## GaAlNi2Pd2Pt2 (#47), 2/2 superlattice
OFR2 results
net moment: 0.2 μB/atom

## Al8Fe2CoMn (#123), 1/1 superlattice
DFT (PBEsol) results
net moment: 0.1 μB/atom

## CoMnSi (#194)
DFT (PBEsol) results
net moment: 0.8 μB/atom

## TiRbKCl5 (#25), 2/2 superlattice
hybrid DFT (HSE06) results
net moment: 0.1 μB/atom

## CoF2 (#136)
TPSS results
net moment: 1.0 μB/atom

## RuFeBa2O6 (#225)
LAK results
net moment: 0.8 μB/atom

## AlAgCo2 (#123)
MS0 results
net moment: 0.7 μB/atom

## WMoSn2O8 (#44), 1/1 superlattice
revTPSS results
net moment: 0.2 μB/atom